compound  symmetry  theory  remark  mixing enthalpy with respect to Amm2 V<sub>3</sub>Ir<sub>5</sub> and Amm2 Nb<sub>3</sub>Ir<sub>5</sub> [meV per atom]
orthorhombic Nb<sub>2</sub>VIr<sub>5</sub> intermetallic  Amm2  optB88-vdW  doubtful: it includes the strain energy of another functional's geometry  -23.22